## Ta2N (space group No. 162), Sn impurity, rich limits set by the pure elements or spontaneous vacancies, ignoring other compounds
RPBE on r2SCAN geometries results
remark: not checked against measurements
equilibrium activation energy of diffusion as an interstitial, from its most stable site (Ta-rich): 6.74 eV
equilibrium activation energy of diffusion as an interstitial, from its most stable site (N-rich): 7.92 eV

## CoSi2 (space group Fm-3m), dissolved Ge, rich limits set by the pure elements or spontaneous vacancies, ignoring other compounds
RPBE on r2SCAN geometries results
remark: not checked against measurements; a lower, disordered structure isn't counted; this route is in doubt
equilibrium activation energy of diffusion as an interstitial, from its most stable site (Co-rich): 4.51 eV
equilibrium activation energy of diffusion as an interstitial, from its most stable site (Si-rich): 3.90 eV

## Ti2N (space group No. 136), Sn impurity, rich limits set by the pure elements or spontaneous vacancies, ignoring other compounds
DFT-r2SCAN results
remark: not checked against measurements
equilibrium activation energy of diffusion as an interstitial, from its most stable site (Ti-rich): 2.99 eV
equilibrium activation energy of diffusion as an interstitial, from its most stable site (N-rich): 5.20 eV

## TaC (space group Fm-3m), dissolved Si, rich limits set by the pure elements or spontaneous vacancies, ignoring other compounds
PBEsol on r2SCAN geometries results
remark: not checked against measurements
equilibrium activation energy of diffusion as an interstitial, from its most stable site (Ta-rich): 7.99 eV
equilibrium activation energy of diffusion as an interstitial, from its most stable site (C-rich): 8.42 eV